Q: What does HSE06 + SOC give for hole transport in stannous sulfide (SnS) (space group #36)?
A: The Seebeck coefficient at 600 K and a carrier concentration of 1e+18 cm⁻³ is 534 μV K⁻¹, the Seebeck coefficient at 600 K and a carrier concentration of 1e+19 cm⁻³ is 338 μV K⁻¹, the Seebeck coefficient at 600 K and a carrier concentration of 1e+20 cm⁻³ is 170 μV K⁻¹ and the Seebeck coefficient at 600 K and a carrier concentration of 1e+21 cm⁻³ is 84 μV K⁻¹.

Task: estimate the r2SCAN + SOC result for conduction electrons in O7STe2 (space group #31).
Answer: Seebeck coefficient at 600 K and a carrier concentration of 1e+18 cm⁻³ -742 μV K⁻¹, Seebeck coefficient at 600 K and a carrier concentration of 1e+19 cm⁻³ -544 μV K⁻¹, Seebeck coefficient at 600 K and a carrier concentration of 1e+20 cm⁻³ -346 μV K⁻¹ and Seebeck coefficient at 600 K and a carrier concentration of 1e+21 cm⁻³ -155 μV K⁻¹

Q: What does HSE06 + SOC give for conduction electrons in monoclinic perovskite bismuth scandium oxide?
A: The Seebeck coefficient at 600 K and a carrier concentration of 1e+18 cm⁻³ is -523 μV K⁻¹, the Seebeck coefficient at 600 K and a carrier concentration of 1e+19 cm⁻³ is -327 μV K⁻¹, the Seebeck coefficient at 600 K and a carrier concentration of 1e+20 cm⁻³ is -149 μV K⁻¹ and the Seebeck coefficient at 600 K and a carrier concentration of 1e+21 cm⁻³ is -55 μV K⁻¹.

Task: estimate the HSE06 + SOC result for electrons in La4O4Se2S (space group Amm2).
Answer: Seebeck coefficient at 600 K and a carrier concentration of 1e+18 cm⁻³ -584 μV K⁻¹, Seebeck coefficient at 600 K and a carrier concentration of 1e+19 cm⁻³ -388 μV K⁻¹, Seebeck coefficient at 600 K and a carrier concentration of 1e+20 cm⁻³ -207 μV K⁻¹ and Seebeck coefficient at 600 K and a carrier concentration of 1e+21 cm⁻³ -71 μV K⁻¹

Task: estimate the r2SCAN + SOC result for electrons in CsPb(CO3)F (space group P-6m2).
Answer: Seebeck coefficient at 600 K and a carrier concentration of 1e+18 cm⁻³ -631 μV K⁻¹, Seebeck coefficient at 600 K and a carrier concentration of 1e+19 cm⁻³ -434 μV K⁻¹, Seebeck coefficient at 600 K and a carrier concentration of 1e+20 cm⁻³ -243 μV K⁻¹ and Seebeck coefficient at 600 K and a carrier concentration of 1e+21 cm⁻³ -99 μV K⁻¹

Q: What does r2SCAN + SOC give for holes in Sn4GeTe4Se (space group R3m) (remark: The undoped crystal's own electrons and holes change the coefficient by 10 μV/K or more up to 10¹⁸ per cm³ at 300 K, up to 10¹⁹ at 600 K and up to 10²⁰ at 900 K, and the second set's often at heavier doping and lower temperature too. Those values, of which some even have their sign reversed, hang on the gap, and on giving electrons and holes the same relaxation time. r2SCAN usually makes a gap too narrow. HSE06 gives these bands a gap of 0.17 eV)?
A: The Seebeck coefficient at 600 K and a carrier concentration of 1e+18 cm⁻³ is -29 μV K⁻¹, the Seebeck coefficient at 600 K and a carrier concentration of 1e+19 cm⁻³ is 103 μV K⁻¹ and the Seebeck coefficient at 600 K and a carrier concentration of 1e+20 cm⁻³ is 146 μV K⁻¹.

Task: estimate the HSE06 + SOC result for conduction electrons in ABW-type AlO4RbSi.
Answer: Seebeck coefficient at 600 K and a carrier concentration of 1e+18 cm⁻³ -484 μV K⁻¹, Seebeck coefficient at 600 K and a carrier concentration of 1e+19 cm⁻³ -288 μV K⁻¹ and Seebeck coefficient at 600 K and a carrier concentration of 1e+20 cm⁻³ -116 μV K⁻¹

Q: What does r2SCAN + SOC give for electrons in CsTcO4 (space group Pnma) (remark: The electrons are so heavy that they may hop rather than move in bands, which the calculation assumes)?
A: The Seebeck coefficient at 600 K and a carrier concentration of 1e+18 cm⁻³ is -810 μV K⁻¹, the Seebeck coefficient at 600 K and a carrier concentration of 1e+19 cm⁻³ is -611 μV K⁻¹, the Seebeck coefficient at 600 K and a carrier concentration of 1e+20 cm⁻³ is -414 μV K⁻¹ and the Seebeck coefficient at 600 K and a carrier concentration of 1e+21 cm⁻³ is -222 μV K⁻¹.

Task: estimate the r2SCAN + SOC result for conduction electrons in barium zinc oxysulfide (BaZnOS) (space group #63).
Answer: Seebeck coefficient at 600 K and a carrier concentration of 1e+18 cm⁻³ -501 μV K⁻¹, Seebeck coefficient at 600 K and a carrier concentration of 1e+19 cm⁻³ -305 μV K⁻¹ and Seebeck coefficient at 600 K and a carrier concentration of 1e+20 cm⁻³ -133 μV K⁻¹

Q: What does HSE06 + SOC give for conduction electrons in calcium aluminum silicon nitride (CaAlSiN3) (space group #4)?
A: The Seebeck coefficient at 600 K and a carrier concentration of 1e+18 cm⁻³ is -601 μV K⁻¹, the Seebeck coefficient at 600 K and a carrier concentration of 1e+19 cm⁻³ is -403 μV K⁻¹, the Seebeck coefficient at 600 K and a carrier concentration of 1e+20 cm⁻³ is -211 μV K⁻¹ and the Seebeck coefficient at 600 K and a carrier concentration of 1e+21 cm⁻³ is -74 μV K⁻¹.

Q: What does HSE06 + SOC give for conduction electrons in pyrochlore lutetium stannate?
A: The Seebeck coefficient at 600 K and a carrier concentration of 1e+18 cm⁻³ is -443 μV K⁻¹, the Seebeck coefficient at 600 K and a carrier concentration of 1e+19 cm⁻³ is -249 μV K⁻¹ and the Seebeck coefficient at 600 K and a carrier concentration of 1e+20 cm⁻³ is -91 μV K⁻¹.

Q: What does HSE06 + SOC give for holes in ReTe2 (space group P-1)?
A: The Seebeck coefficient at 600 K and a carrier concentration of 1e+18 cm⁻³ is 619 μV K⁻¹, the Seebeck coefficient at 600 K and a carrier concentration of 1e+19 cm⁻³ is 426 μV K⁻¹, the Seebeck coefficient at 600 K and a carrier concentration of 1e+20 cm⁻³ is 232 μV K⁻¹ and the Seebeck coefficient at 600 K and a carrier concentration of 1e+21 cm⁻³ is 63 μV K⁻¹.

Task: estimate the r2SCAN + SOC result for hole transport in barium indium oxide (Ba2In2O5) (space group #123) (remark: The undoped crystal's own electrons and holes change the coefficient by 10 μV/K or more up to 10¹⁸ per cm³ at 600 K and up to 10¹⁹ at 900 K, and the second set's often at heavier doping and lower temperature too. Those values, of which some even have their sign reversed, hang on the gap, and on giving electrons and holes the same relaxation time. r2SCAN usually makes a gap too narrow. HSE06 gives these bands a gap of 1.45 eV).
Answer: Seebeck coefficient at 600 K and a carrier concentration of 1e+18 cm⁻³ 664 μV K⁻¹, Seebeck coefficient at 600 K and a carrier concentration of 1e+19 cm⁻³ 478 μV K⁻¹, Seebeck coefficient at 600 K and a carrier concentration of 1e+20 cm⁻³ 284 μV K⁻¹ and Seebeck coefficient at 600 K and a carrier concentration of 1e+21 cm⁻³ 122 μV K⁻¹

Task: estimate the r2SCAN + SOC result for conduction electrons in corundum-type diindium trioxide.
Answer: Seebeck coefficient at 600 K and a carrier concentration of 1e+18 cm⁻³ -372 μV K⁻¹, Seebeck coefficient at 600 K and a carrier concentration of 1e+19 cm⁻³ -186 μV K⁻¹ and Seebeck coefficient at 600 K and a carrier concentration of 1e+20 cm⁻³ -58 μV K⁻¹

Q: What does HSE06 + SOC give for conduction electrons in F6Sn2Zn (space group #14)?
A: The Seebeck coefficient at 600 K and a carrier concentration of 1e+18 cm⁻³ is -684 μV K⁻¹, the Seebeck coefficient at 600 K and a carrier concentration of 1e+19 cm⁻³ is -486 μV K⁻¹, the Seebeck coefficient at 600 K and a carrier concentration of 1e+20 cm⁻³ is -291 μV K⁻¹ and the Seebeck coefficient at 600 K and a carrier concentration of 1e+21 cm⁻³ is -116 μV K⁻¹.

Task: estimate the HSE06 + SOC result for hole transport in cubic sodium chlorate (remark: The holes are so heavy that they may hop rather than move in bands, which the calculation assumes).
Answer: Seebeck coefficient at 600 K and a carrier concentration of 1e+18 cm⁻³ 837 μV K⁻¹, Seebeck coefficient at 600 K and a carrier concentration of 1e+19 cm⁻³ 638 μV K⁻¹, Seebeck coefficient at 600 K and a carrier concentration of 1e+20 cm⁻³ 440 μV K⁻¹ and Seebeck coefficient at 600 K and a carrier concentration of 1e+21 cm⁻³ 238 μV K⁻¹

Task: estimate the r2SCAN + SOC result for holes in BiS2 (space group C2/m) (remark: The undoped crystal's own electrons and holes change the coefficient by 10 μV/K or more up to 10¹⁸ per cm³ at 900 K, and the second set's often at heavier doping and lower temperature too. Those values hang on the gap, and on giving electrons and holes the same relaxation time. r2SCAN usually makes a gap too narrow. HSE06 gives these bands a gap of 1.23 eV).
Answer: Seebeck coefficient at 600 K and a carrier concentration of 1e+18 cm⁻³ 650 μV K⁻¹, Seebeck coefficient at 600 K and a carrier concentration of 1e+19 cm⁻³ 453 μV K⁻¹, Seebeck coefficient at 600 K and a carrier concentration of 1e+20 cm⁻³ 263 μV K⁻¹ and Seebeck coefficient at 600 K and a carrier concentration of 1e+21 cm⁻³ 99 μV K⁻¹

Task: estimate the HSE06 + SOC result for conduction electrons in LaMoO5 (space group #14).
Answer: Seebeck coefficient at 600 K and a carrier concentration of 1e+18 cm⁻³ -716 μV K⁻¹, Seebeck coefficient at 600 K and a carrier concentration of 1e+19 cm⁻³ -518 μV K⁻¹, Seebeck coefficient at 600 K and a carrier concentration of 1e+20 cm⁻³ -320 μV K⁻¹ and Seebeck coefficient at 600 K and a carrier concentration of 1e+21 cm⁻³ -127 μV K⁻¹

Q: What does r2SCAN + SOC give for conduction electrons in AsCdGePSn (space group #1) (remark: The undoped crystal's own electrons and holes change the coefficient by 10 μV/K or more up to 10²⁰ per cm³ at 300 K, up to 10²⁰ at 600 K and up to 10²⁰ at 900 K, and the second set's often at heavier doping and lower temperature too. Those values hang on the overlap, and on giving electrons and holes the same relaxation time. r2SCAN can close a real gap. HSE06 gives these bands a gap of 0.04 eV)?
A: The Seebeck coefficient at 600 K and a carrier concentration of 1e+18 cm⁻³ is -39 μV K⁻¹, the Seebeck coefficient at 600 K and a carrier concentration of 1e+19 cm⁻³ is -45 μV K⁻¹, the Seebeck coefficient at 600 K and a carrier concentration of 1e+20 cm⁻³ is -90 μV K⁻¹ and the Seebeck coefficient at 600 K and a carrier concentration of 1e+21 cm⁻³ is -57 μV K⁻¹.

Task: estimate the DFT-HSE06 result for conduction electrons in barium neodymium niobate (Ba2NdNbO6) (space group #225).
Answer: Seebeck coefficient at 600 K and a carrier concentration of 1e+18 cm⁻³ -725 μV K⁻¹, Seebeck coefficient at 600 K and a carrier concentration of 1e+19 cm⁻³ -527 μV K⁻¹, Seebeck coefficient at 600 K and a carrier concentration of 1e+20 cm⁻³ -329 μV K⁻¹ and Seebeck coefficient at 600 K and a carrier concentration of 1e+21 cm⁻³ -134 μV K⁻¹

Task: estimate the HSE06 + SOC result for hole transport in Ca6SSe5 (space group #12).
Answer: Seebeck coefficient at 600 K and a carrier concentration of 1e+18 cm⁻³ 576 μV K⁻¹, Seebeck coefficient at 600 K and a carrier concentration of 1e+19 cm⁻³ 379 μV K⁻¹, Seebeck coefficient at 600 K and a carrier concentration of 1e+20 cm⁻³ 192 μV K⁻¹ and Seebeck coefficient at 600 K and a carrier concentration of 1e+21 cm⁻³ 69 μV K⁻¹

Task: estimate the r2SCAN + SOC result for conduction electrons in AsHgP (space group #156) (remark: The undoped crystal's own electrons and holes change the coefficient by 10 μV/K or more up to 10¹⁸ per cm³ at 600 K and up to 10¹⁹ at 900 K, and the second set's often at heavier doping and lower temperature too. Those values hang on the gap, and on giving electrons and holes the same relaxation time. r2SCAN usually makes a gap too narrow. HSE06 gives these bands a gap of 0.61 eV).
Answer: Seebeck coefficient at 600 K and a carrier concentration of 1e+18 cm⁻³ -334 μV K⁻¹, Seebeck coefficient at 600 K and a carrier concentration of 1e+19 cm⁻³ -338 μV K⁻¹, Seebeck coefficient at 600 K and a carrier concentration of 1e+20 cm⁻³ -174 μV K⁻¹ and Seebeck coefficient at 600 K and a carrier concentration of 1e+21 cm⁻³ -70 μV K⁻¹

Task: estimate the HSE06 + SOC result for conduction electrons in As3NSn2Zn2 (space group #5).
Answer: Seebeck coefficient at 600 K and a carrier concentration of 1e+18 cm⁻³ -195 μV K⁻¹ and Seebeck coefficient at 600 K and a carrier concentration of 1e+19 cm⁻³ -92 μV K⁻¹

Q: What does r2SCAN + SOC give for electrons in Na2Cd3(P2O7)2 (space group P-1)?
A: The Seebeck coefficient at 600 K and a carrier concentration of 1e+18 cm⁻³ is -487 μV K⁻¹, the Seebeck coefficient at 600 K and a carrier concentration of 1e+19 cm⁻³ is -291 μV K⁻¹ and the Seebeck coefficient at 600 K and a carrier concentration of 1e+20 cm⁻³ is -119 μV K⁻¹.

Q: What does r2SCAN + SOC give for hole transport in NiSiZr (space group #62) (remark: The undoped crystal's own electrons and holes change the coefficient by 10 μV/K or more up to 10²¹ per cm³ at 300 K, up to 10²¹ at 600 K and up to 10²¹ at 900 K, and the second set's often at heavier doping and lower temperature too. Those values, of which some even have their sign reversed, hang on the overlap, and on giving electrons and holes the same relaxation time. HSE06 gives these bands no gap)?
A: The Seebeck coefficient at 600 K and a carrier concentration of 1e+18 cm⁻³ is -54 μV K⁻¹, the Seebeck coefficient at 600 K and a carrier concentration of 1e+19 cm⁻³ is -53 μV K⁻¹, the Seebeck coefficient at 600 K and a carrier concentration of 1e+20 cm⁻³ is -47 μV K⁻¹ and the Seebeck coefficient at 600 K and a carrier concentration of 1e+21 cm⁻³ is 16 μV K⁻¹.

Task: estimate the HSE06 + SOC result for hole transport in Ca3MoO6 (space group #148) (remark: The holes are so heavy that they may hop rather than move in bands, which the calculation assumes).
Answer: Seebeck coefficient at 600 K and a carrier concentration of 1e+18 cm⁻³ 827 μV K⁻¹, Seebeck coefficient at 600 K and a carrier concentration of 1e+19 cm⁻³ 628 μV K⁻¹, Seebeck coefficient at 600 K and a carrier concentration of 1e+20 cm⁻³ 430 μV K⁻¹ and Seebeck coefficient at 600 K and a carrier concentration of 1e+21 cm⁻³ 232 μV K⁻¹

Task: estimate the r2SCAN + SOC result for conduction electrons in rubidium chloroplatinate (Rb2PtCl6) (space group #225).
Answer: Seebeck coefficient at 600 K and a carrier concentration of 1e+18 cm⁻³ -638 μV K⁻¹, Seebeck coefficient at 600 K and a carrier concentration of 1e+19 cm⁻³ -440 μV K⁻¹, Seebeck coefficient at 600 K and a carrier concentration of 1e+20 cm⁻³ -247 μV K⁻¹ and Seebeck coefficient at 600 K and a carrier concentration of 1e+21 cm⁻³ -85 μV K⁻¹

Q: What does r2SCAN + SOC give for hole transport in C3H4LiN7O (space group #2)?
A: The Seebeck coefficient at 600 K and a carrier concentration of 1e+18 cm⁻³ is 766 μV K⁻¹, the Seebeck coefficient at 600 K and a carrier concentration of 1e+19 cm⁻³ is 568 μV K⁻¹, the Seebeck coefficient at 600 K and a carrier concentration of 1e+20 cm⁻³ is 368 μV K⁻¹ and the Seebeck coefficient at 600 K and a carrier concentration of 1e+21 cm⁻³ is 163 μV K⁻¹.

Q: What does r2SCAN + SOC give for conduction electrons in AsLaO2Ti (space group #63) (remark: The undoped crystal's own electrons and holes change the coefficient by 10 μV/K or more up to 10¹⁹ per cm³ at 300 K, up to 10²⁰ at 600 K and up to 10²⁰ at 900 K, and the second set's often at heavier doping and lower temperature too. Those values hang on the overlap, and on giving electrons and holes the same relaxation time. r2SCAN can close a real gap. HSE06 gives these bands a gap of 0.04 eV)?
A: The Seebeck coefficient at 600 K and a carrier concentration of 1e+18 cm⁻³ is -26 μV K⁻¹, the Seebeck coefficient at 600 K and a carrier concentration of 1e+19 cm⁻³ is -43 μV K⁻¹, the Seebeck coefficient at 600 K and a carrier concentration of 1e+20 cm⁻³ is -120 μV K⁻¹ and the Seebeck coefficient at 600 K and a carrier concentration of 1e+21 cm⁻³ is -47 μV K⁻¹.

Q: What does HSE06 + SOC give for hole transport in O7Sc3Ta (space group #20)?
A: The Seebeck coefficient at 600 K and a carrier concentration of 1e+18 cm⁻³ is 738 μV K⁻¹, the Seebeck coefficient at 600 K and a carrier concentration of 1e+19 cm⁻³ is 540 μV K⁻¹, the Seebeck coefficient at 600 K and a carrier concentration of 1e+20 cm⁻³ is 343 μV K⁻¹ and the Seebeck coefficient at 600 K and a carrier concentration of 1e+21 cm⁻³ is 153 μV K⁻¹.

Task: estimate the HSE06 + SOC result for hole transport in Ca4O9V2 (space group #165) (remark: The holes are so heavy that they may hop rather than move in bands, which the calculation assumes).
Answer: Seebeck coefficient at 600 K and a carrier concentration of 1e+18 cm⁻³ 868 μV K⁻¹, Seebeck coefficient at 600 K and a carrier concentration of 1e+19 cm⁻³ 670 μV K⁻¹, Seebeck coefficient at 600 K and a carrier concentration of 1e+20 cm⁻³ 471 μV K⁻¹ and Seebeck coefficient at 600 K and a carrier concentration of 1e+21 cm⁻³ 271 μV K⁻¹

Q: What does r2SCAN + SOC give for conduction electrons in BaCr2K2O8 (space group #166)?
A: The Seebeck coefficient at 600 K and a carrier concentration of 1e+18 cm⁻³ is -802 μV K⁻¹, the Seebeck coefficient at 600 K and a carrier concentration of 1e+19 cm⁻³ is -604 μV K⁻¹, the Seebeck coefficient at 600 K and a carrier concentration of 1e+20 cm⁻³ is -406 μV K⁻¹ and the Seebeck coefficient at 600 K and a carrier concentration of 1e+21 cm⁻³ is -208 μV K⁻¹.